crystal; system; method; remark; result
amorphous indium gallium oxide with an atomic In:Ga ratio of 3:1; "O atom (neighbours Ga at 1.87 Å (which has 4 O), Ga at 1.92 Å (4 O), In at 2.33 Å (6 O), In at 2.34 Å (5 O); 2.58 Å from the defect) at an O vacancy (charge +2; the missing O was bonded to 2 In and 2 Ga; nearest metals Ga at 2.2 Å, Ga at 2.3 Å, In at 2.3 Å, In at 2.4 Å and Ga at 3.6 Å), spectral broadening 1 eV, measured ZnO peak used as the energy calibration standard"; r2SCAN with half a core hole; "such values missed their lab check; a learned potential made the glass"; "O K-edge absorption onset at a cross section of 0.25 Mb 532.36 eV; center of gravity of the O K-edge absorption from 528 to 548 eV 538.98 eV; energy position of peak 1 of 3 in the O K-edge X-ray absorption near-edge structure 534.4 eV; O K-edge photoabsorption peak location (no. 2 of 3) 540.9 eV; energy position of peak 3 of 3 in the O K-edge absorption spectrum 546.8 eV"
amorphous In-Ga-Zn oxide (In:Ga:Zn = 1:4:1); "O atom (neighbours Ga at 1.85 Å (which has 4 O), Zn at 1.89 Å (4 O), In at 2.05 Å (5 O); 3.82 Å from the defect) at an O vacancy (charge +2; the missing O was bonded to 1 In and 2 Ga; nearest metals Ga at 1.7 Å, Ga at 2.1 Å, In at 2.8 Å, Zn at 3.0 Å and Ga at 3.4 Å), 1 eV broadening, energy scale calibrated to ZnO's measured peak"; r2SCAN with half a core hole; "such values missed their lab check; a learned potential made the glass"; "O K-edge absorption onset at a cross section of 0.25 Mb 531.59 eV; center of gravity of the O K-edge absorption from 528 to 548 eV 539.28 eV; energy position of peak 1 of 5 in the O K-edge X-ray absorption near-edge structure 534.6 eV; O K-edge photoabsorption peak location (no. 2 of 5) 537.6 eV; energy position of peak 3 of 5 in the O K-edge absorption spectrum 540.3 eV; X-ray absorption peak energy E_p (O K edge, 4th of 5 peaks) 542.6 eV"
amorphous Ga-Zn oxide (Ga:Zn = 5:1); O atom (neighbours Ga at 1.82 Å (which has 4 O), Ga at 1.85 Å (4 O), Zn at 2.08 Å (4 O)), defect-free, quenched sample 7, 1 eV broadening, energy scale calibrated to ZnO's measured peak; r2SCAN with a full core hole; "such values missed their lab check; a learned potential made the glass"; "O K-edge absorption onset at a cross section of 0.25 Mb 532.75 eV; center of gravity of the O K-edge absorption from 528 to 548 eV 538.39 eV; energy position of peak 1 of 4 in the O K-edge X-ray absorption near-edge structure 534.7 eV; O K-edge photoabsorption peak location (no. 2 of 4) 536.3 eV; energy position of peak 3 of 4 in the O K-edge absorption spectrum 539.9 eV; X-ray absorption peak energy E_p (O K edge, 4th of 4 peaks) 544.5 eV"
amorphous gallium zinc oxide with an atomic Ga:Zn ratio of 2:1; O atom (neighbours Ga at 1.82 Å (which has 4 O), Ga at 1.83 Å (4 O), Zn at 2.03 Å (4 O)), defect-free quenched configuration #3, spectral broadening 1 eV, measured ZnO peak used as the energy calibration standard; LAK with a full core hole on r2SCAN geometries; "such values missed their lab check; a learned potential made the glass"; "O K-edge absorption onset at a cross section of 0.25 Mb 532.40 eV; center of gravity of the O K-edge absorption from 528 to 548 eV 538.74 eV; energy position of peak 1 of 4 in the O K-edge X-ray absorption near-edge structure 533.8 eV; O K-edge photoabsorption peak location (no. 2 of 4) 535.7 eV; energy position of peak 3 of 4 in the O K-edge absorption spectrum 539.7 eV; X-ray absorption peak energy E_p (O K edge, 4th of 4 peaks) 544.7 eV"
amorphous In-Ga oxide (In:Ga = 1:1); "O atom (of a hydroxyl; neighbours Ga at 2.10 Å (which has 5 O), In at 2.19 Å (6 O), In at 2.28 Å (6 O); H at 0.975 Å; 0.98 Å from the defect) at interstitial H (charge +1; as a hydroxyl; nearest metals In at 2.5 Å, Ga at 2.7 Å, In at 2.7 Å, In at 2.8 Å and Ga at 2.9 Å), 1 eV broadening, energy scale calibrated to ZnO's measured peak"; r2SCAN with half a core hole; "such values missed their lab check; a learned potential made the glass"; "O K-edge absorption onset at a cross section of 0.25 Mb 533.86 eV; center of gravity of the O K-edge absorption from 528 to 548 eV 540.09 eV; energy position of peak 1 of 3 in the O K-edge X-ray absorption near-edge structure 535.2 eV; O K-edge photoabsorption peak location (no. 2 of 3) 539.8 eV; energy position of peak 3 of 3 in the O K-edge absorption spectrum 542.5 eV"
a-InGaZnO (In:Ga:Zn = 2:1:3); O atom (neighbours Zn at 1.92 Å (which has 4 O), Zn at 2.01 Å (5 O), In at 2.03 Å (6 O), In at 2.54 Å (5 O)), defect-free quenched configuration #4, spectral broadening 1 eV, measured ZnO peak used as the energy calibration standard; r2SCAN with half a core hole; "such values missed their lab check; a learned potential made the glass"; "O K-edge absorption onset at a cross section of 0.25 Mb 531.37 eV; center of gravity of the O K-edge absorption from 528 to 548 eV 538.64 eV; energy position of peak 1 of 2 in the O K-edge X-ray absorption near-edge structure 533.4 eV; O K-edge photoabsorption peak location (no. 2 of 2) 537.3 eV"
a-InGaZnO (In:Ga:Zn = 1:1:2); O atom (neighbours Ga at 1.82 Å (which has 4 O), Zn at 1.90 Å (4 O), In at 2.10 Å (6 O)), defect-free quenched configuration #7, spectral broadening 1 eV, measured ZnO peak used as the energy calibration standard; r2SCAN with a full core hole; "such values missed their lab check; a learned potential made the glass"; "O K-edge absorption onset at a cross section of 0.25 Mb 532.05 eV; center of gravity of the O K-edge absorption from 528 to 548 eV 538.57 eV; energy position of peak 1 of 3 in the O K-edge X-ray absorption near-edge structure 534.2 eV; O K-edge photoabsorption peak location (no. 2 of 3) 537.5 eV; energy position of peak 3 of 3 in the O K-edge absorption spectrum 539.5 eV"
a-InGaZnO (In:Ga:Zn = 4:2:3); O atom (neighbours Ga at 1.92 Å (which has 4 O), In at 2.03 Å (4 O), In at 2.11 Å (5 O), Zn at 2.38 Å (5 O)), defect-free quenched configuration #6, spectral broadening 1 eV, measured ZnO peak used as the energy calibration standard; LAK with a full core hole on r2SCAN geometries; "such values missed their lab check; a learned potential made the glass"; "O K-edge absorption onset at a cross section of 0.25 Mb 531.75 eV; center of gravity of the O K-edge absorption from 528 to 548 eV 538.42 eV; energy position of peak 1 of 3 in the O K-edge X-ray absorption near-edge structure 533.5 eV; O K-edge photoabsorption peak location (no. 2 of 3) 536.5 eV; energy position of peak 3 of 3 in the O K-edge absorption spectrum 545.0 eV"
a-InGaZnO (In:Ga:Zn = 2:3:1); O atom (neighbours Ga at 1.86 Å (which has 4 O), Ga at 1.90 Å (4 O), Ga at 2.09 Å (5 O)), defect-free quenched configuration #7, spectral broadening 1 eV, measured ZnO peak used as the energy calibration standard; r2SCAN with a full core hole; "such values missed their lab check; a learned potential made the glass"; "O K-edge absorption onset at a cross section of 0.25 Mb 532.80 eV; center of gravity of the O K-edge absorption from 528 to 548 eV 538.37 eV; energy position of peak 1 of 3 in the O K-edge X-ray absorption near-edge structure 534.8 eV; O K-edge photoabsorption peak location (no. 2 of 3) 537.5 eV; energy position of peak 3 of 3 in the O K-edge absorption spectrum 541.4 eV"
amorphous indium zinc oxide with an atomic In:Zn ratio of 1:2; O atom (neighbours In at 2.11 Å (which has 5 O), In at 2.14 Å (6 O), In at 2.14 Å (6 O), In at 2.27 Å (5 O)), defect-free quenched configuration #2, spectral broadening 1 eV, measured ZnO peak used as the energy calibration standard; r2SCAN with a full core hole; "such values missed their lab check; a learned potential made the glass"; "O K-edge absorption onset at a cross section of 0.25 Mb 531.84 eV; center of gravity of the O K-edge absorption from 528 to 548 eV 538.61 eV; energy position of peak 1 of 2 in the O K-edge X-ray absorption near-edge structure 533.5 eV; O K-edge photoabsorption peak location (no. 2 of 2) 541.0 eV"
a-InGaZnO (In:Ga:Zn = 2:1:1); "O atom (neighbours Zn at 1.98 Å (which has 4 O), In at 2.11 Å (6 O), In at 2.18 Å (6 O), In at 2.19 Å (5 O); 2.28 Å from the defect) at an O vacancy (charge +2; the missing O was bonded to 3 In and 1 Zn; nearest metals In at 2.2 Å, In at 2.4 Å, In at 2.4 Å, Zn at 2.9 Å and Ga at 3.5 Å), spectral broadening 1 eV, measured ZnO peak used as the energy calibration standard"; r2SCAN with a full core hole; "such values missed their lab check; a learned potential made the glass; includes a lasting rearrangement of the glass"; "O K-edge absorption onset at a cross section of 0.25 Mb 532.00 eV; center of gravity of the O K-edge absorption from 528 to 548 eV 538.31 eV; energy position of peak 1 of 2 in the O K-edge X-ray absorption near-edge structure 533.8 eV; O K-edge photoabsorption peak location (no. 2 of 2) 539.0 eV"
amorphous gallium zinc oxide with an atomic Ga:Zn ratio of 1:5; O atom (neighbours Zn at 1.96 Å (which has 4 O), Zn at 1.97 Å (4 O), Zn at 2.02 Å (4 O), Zn at 2.07 Å (4 O)), defect-free quenched configuration #4, spectral broadening 1 eV, measured ZnO peak used as the energy calibration standard; LAK with a full core hole on r2SCAN geometries; "such values missed their lab check; a learned potential made the glass"; "O K-edge absorption onset at a cross section of 0.25 Mb 532.23 eV; center of gravity of the O K-edge absorption from 528 to 548 eV 538.29 eV; energy position of peak 1 of 2 in the O K-edge X-ray absorption near-edge structure 534.8 eV; O K-edge photoabsorption peak location (no. 2 of 2) 542.4 eV"
a-InGaZnO (In:Ga:Zn = 4:1:1); "O atom (neighbours Zn at 1.91 Å (which has 4 O), In at 2.07 Å (5 O), In at 2.15 Å (4 O); 3.46 Å from the defect) at an O vacancy (charge 0; the missing O was bonded to 3 In and 1 Zn; nearest metals In at 1.9 Å, In at 2.2 Å, Zn at 2.5 Å, In at 2.6 Å and Ga at 3.2 Å), spectral broadening 1 eV, measured ZnO peak used as the energy calibration standard"; r2SCAN with half a core hole; "such values missed their lab check; a learned potential made the glass"; "O K-edge absorption onset at a cross section of 0.25 Mb 530.75 eV; center of gravity of the O K-edge absorption from 528 to 548 eV 538.25 eV; energy position of peak 1 of 3 in the O K-edge X-ray absorption near-edge structure 534.3 eV; O K-edge photoabsorption peak location (no. 2 of 3) 536.4 eV; energy position of peak 3 of 3 in the O K-edge absorption spectrum 539.3 eV"
amorphous indium gallium oxide with an atomic In:Ga ratio of 1:5; O atom (neighbours Ga at 1.81 Å (which has 4 O), Ga at 1.82 Å (4 O)), defect-free quenched configuration #8, spectral broadening 1 eV, measured ZnO peak used as the energy calibration standard; r2SCAN with a full core hole; "such values missed their lab check; a learned potential made the glass"; "O K-edge absorption onset at a cross section of 0.25 Mb 531.84 eV; center of gravity of the O K-edge absorption from 528 to 548 eV 538.93 eV; energy position of peak 1 of 4 in the O K-edge X-ray absorption near-edge structure 534.1 eV; O K-edge photoabsorption peak location (no. 2 of 4) 536.5 eV; energy position of peak 3 of 4 in the O K-edge absorption spectrum 541.3 eV; X-ray absorption peak energy E_p (O K edge, 4th of 4 peaks) 544.6 eV"
amorphous gallium zinc oxide with an atomic Ga:Zn ratio of 1:2; "O atom (neighbours Ga at 1.93 Å (which has 4 O), Zn at 1.95 Å (4 O), Zn at 2.00 Å (4 O), Zn at 2.11 Å (5 O); 1.43 Å from the defect) at an O vacancy (charge +2; the missing O was bonded to 1 Ga and 3 Zn; nearest metals Ga at 1.8 Å, Zn at 2.2 Å, Zn at 2.3 Å, Zn at 2.3 Å and Zn at 3.1 Å), spectral broadening 1 eV, measured ZnO peak used as the energy calibration standard"; r2SCAN with half a core hole; "such values missed their lab check; a learned potential made the glass"; "O K-edge absorption onset at a cross section of 0.25 Mb 532.41 eV; center of gravity of the O K-edge absorption from 528 to 548 eV 539.02 eV; energy position of peak 1 of 3 in the O K-edge X-ray absorption near-edge structure 536.0 eV; O K-edge photoabsorption peak location (no. 2 of 3) 538.3 eV; energy position of peak 3 of 3 in the O K-edge absorption spectrum 543.3 eV"
a-InGaZnO (In:Ga:Zn = 3:2:1); "O atom (of a hydroxyl; neighbours In at 2.15 Å (which has 6 O), In at 2.19 Å (5 O), Zn at 2.42 Å (5 O); H at 0.985 Å; 0.98 Å from the defect) at interstitial H (charge +1; as a hydroxyl; nearest metals In at 2.4 Å, In at 2.6 Å, Ga at 2.6 Å, Ga at 2.6 Å and Zn at 2.7 Å), spectral broadening 1 eV, measured ZnO peak used as the energy calibration standard"; LAK with a full core hole on r2SCAN geometries; "such values missed their lab check; a learned potential made the glass"; "O K-edge absorption onset at a cross section of 0.25 Mb 533.47 eV; center of gravity of the O K-edge absorption from 528 to 548 eV 539.09 eV; energy position of peak 1 of 3 in the O K-edge X-ray absorption near-edge structure 535.3 eV; O K-edge photoabsorption peak location (no. 2 of 3) 538.1 eV; energy position of peak 3 of 3 in the O K-edge absorption spectrum 539.8 eV"
a-InGaZnO (In:Ga:Zn = 3:1:1); O atom (neighbours Ga at 1.83 Å (which has 4 O), Zn at 1.93 Å (4 O), In at 2.16 Å (5 O)), defect-free quenched configuration #6, spectral broadening 1 eV, measured ZnO peak used as the energy calibration standard; r2SCAN with a full core hole; "such values missed their lab check; a learned potential made the glass"; "O K-edge absorption onset at a cross section of 0.25 Mb 531.85 eV; center of gravity of the O K-edge absorption from 528 to 548 eV 538.72 eV; energy position of peak 1 of 2 in the O K-edge X-ray absorption near-edge structure 534.3 eV; O K-edge photoabsorption peak location (no. 2 of 2) 538.3 eV"
a-InGaZnO (In:Ga:Zn = 10:1:1); O atom (neighbours In at 2.11 Å (which has 5 O), In at 2.18 Å (5 O), In at 2.19 Å (5 O), In at 2.25 Å (6 O)), defect-free quenched configuration #7, spectral broadening 1 eV, measured ZnO peak used as the energy calibration standard; LAK with a full core hole on r2SCAN geometries; "such values missed their lab check; a learned potential made the glass"; "O K-edge absorption onset at a cross section of 0.25 Mb 531.31 eV; center of gravity of the O K-edge absorption from 528 to 548 eV 538.45 eV; energy position of peak 1 of 2 in the O K-edge X-ray absorption near-edge structure 532.9 eV; O K-edge photoabsorption peak location (no. 2 of 2) 539.7 eV"
amorphous gallium zinc oxide with an atomic Ga:Zn ratio of 1:1; "O atom (neighbours Ga at 1.86 Å (which has 4 O), Ga at 1.89 Å (4 O), Zn at 1.96 Å (4 O); 3.16 Å from the defect) at an O vacancy (charge +2; the missing O was bonded to 2 Ga and 1 Zn; nearest metals Zn at 2.7 Å, Ga at 2.7 Å, Ga at 3.1 Å, Zn at 3.7 Å and Ga at 3.8 Å), spectral broadening 1 eV, measured ZnO peak used as the energy calibration standard"; r2SCAN with a full core hole; "such values missed their lab check; a learned potential made the glass"; "O K-edge absorption onset at a cross section of 0.25 Mb 532.32 eV; center of gravity of the O K-edge absorption from 528 to 548 eV 538.45 eV; energy position of peak 1 of 4 in the O K-edge X-ray absorption near-edge structure 533.8 eV; O K-edge photoabsorption peak location (no. 2 of 4) 535.7 eV; energy position of peak 3 of 4 in the O K-edge absorption spectrum 540.2 eV; X-ray absorption peak energy E_p (O K edge, 4th of 4 peaks) 542.8 eV"
amorphous Ga2O3; O atom (of those within 4 Å) whose 1s level changes most at an O vacancy (charge 0); LAK with a full core hole on r2SCAN geometries; "such values missed their lab check; a learned potential made the glass; some sites include a lasting rearrangement of the glass"; "mean of 33 site-resolved O K-edge NEXAFS onsets (threshold of 0.25 Mb, spectra broadened by 1 eV and calibrated to the experimental peak of ZnO) 532.48 eV; O K-edge XANES onset energy (minimum across 33 sites, 0.25 Mb cross-section criterion, 1 eV broadening, energy scale aligned with the measured ZnO peak) 531.53 eV; maximum O K-edge absorption onset over 33 sites (cross-section threshold 0.25 Mb, 1 eV broadening, calibrated to the measured ZnO peak) 533.27 eV; variability (1 SD) of the O K-edge absorption threshold across 33 sites 0.45 eV; ⟨E_onset⟩ of the O K edge (mean of 28 sites coordinated to 3 Ga, σ_abs = 0.25 Mb, broadening 1 eV, aligned to exp. ZnO peak) 532.55 eV"
amorphous indium zinc oxide with an atomic In:Zn ratio of 2:1; O atom (neighbours In at 2.07 Å (which has 5 O), In at 2.19 Å (6 O), In at 2.29 Å (6 O), In at 2.40 Å (6 O)), defect-free quenched configuration #5, spectral broadening 1 eV, measured ZnO peak used as the energy calibration standard; LAK with a full core hole on r2SCAN geometries; "such values missed their lab check; a learned potential made the glass"; "O K-edge absorption onset at a cross section of 0.25 Mb 530.55 eV; center of gravity of the O K-edge absorption from 528 to 548 eV 538.14 eV; energy position of peak 1 of 3 in the O K-edge X-ray absorption near-edge structure 533.0 eV; O K-edge photoabsorption peak location (no. 2 of 3) 537.9 eV; energy position of peak 3 of 3 in the O K-edge absorption spectrum 539.5 eV"
amorphous indium gallium oxide with an atomic In:Ga ratio of 2:1; O atom (neighbours Ga at 1.93 Å (which has 5 O), In at 2.12 Å (6 O), In at 2.23 Å (6 O), In at 2.26 Å (6 O)), defect-free quenched configuration #3, spectral broadening 1 eV, measured ZnO peak used as the energy calibration standard; r2SCAN with half a core hole; "such values missed their lab check; a learned potential made the glass"; "O K-edge absorption onset at a cross section of 0.25 Mb 531.92 eV; center of gravity of the O K-edge absorption from 528 to 548 eV 538.72 eV; energy position of peak 1 of 3 in the O K-edge X-ray absorption near-edge structure 534.3 eV; O K-edge photoabsorption peak location (no. 2 of 3) 536.2 eV; energy position of peak 3 of 3 in the O K-edge absorption spectrum 538.9 eV"
amorphous InGaZnO4 of low density (5.24 g/cm³); O atom (neighbours In at 2.11 Å (which has 6 O), In at 2.16 Å (5 O), In at 2.17 Å (6 O), In at 2.37 Å (6 O)), defect-free, quenched sample 8, 1 eV broadening, energy scale calibrated to ZnO's measured peak; r2SCAN with a full core hole; "such values missed their lab check; a learned potential made the glass"; "O K-edge absorption onset at a cross section of 0.25 Mb 531.54 eV; center of gravity of the O K-edge absorption from 528 to 548 eV 538.22 eV; energy position of peak 1 of 3 in the O K-edge X-ray absorption near-edge structure 533.5 eV; O K-edge photoabsorption peak location (no. 2 of 3) 539.4 eV; energy position of peak 3 of 3 in the O K-edge absorption spectrum 545.9 eV"
amorphous In-Zn oxide (In:Zn = 1:5); "O atom (neighbours Zn at 1.98 Å (which has 4 O), Zn at 2.05 Å (4 O), Zn at 2.05 Å (4 O), In at 2.22 Å (5 O); 2.46 Å from the defect) at an O vacancy (charge +2; the missing O was bonded to 1 In and 3 Zn; nearest metals Zn at 2.2 Å, In at 2.3 Å, Zn at 2.3 Å, Zn at 2.5 Å and Zn at 3.3 Å), 1 eV broadening, energy scale calibrated to ZnO's measured peak"; LAK with a full core hole on r2SCAN geometries; "such values missed their lab check; a learned potential made the glass"; "O K-edge absorption onset at a cross section of 0.25 Mb 531.77 eV; center of gravity of the O K-edge absorption from 528 to 548 eV 538.16 eV; position of the only O K-edge absorption peak 535.2 eV"